DFT results

Q: What does LDA+U give for Bi₂Zn₃Sr₃AsH₃ in R3, rhombohedral?
A: The volume is 20 Å³ per atom.

Q: What does DFT-HSE06 give for SrGeSeO₆ in P312, trigonal?
A: The calculated smallest direct gap is 4.917 eV.